First-principles data

InGaZnO4 in a low-density amorphous state at 5.24 g/cm³, O atom (bonded to 1 In, 1 Ga and 1 Zn; 2.85 Å from the defect) at an O vacancy holding two H (charge +2; as one H on metal and a hydroxyl; the missing O was bonded to 2 Ga and 1 Zn; nearest metals Ga at 1.7 Å, Ga at 1.9 Å, In at 4.0 Å, Ga at 4.0 Å and Zn at 4.2 Å) by HSE06 on r2SCAN geometries (remark: such values missed their lab check; a learned potential made the glass) -> ¹⁷O NMR quadrupolar coupling parameter C_Q 5.49 MHz
amorphous InZnO_x (In/Zn = 1/1), O atom (bonded to 1 In and 3 Zn at 1.96 to 2.12 Å), quenched structure 1, no defects by LAK on r2SCAN geometries (remark: such values missed their lab check; a learned potential made the glass; the sign means little, as η is near 1) -> ¹⁷O NMR quadrupolar coupling parameter C_Q -2.52 MHz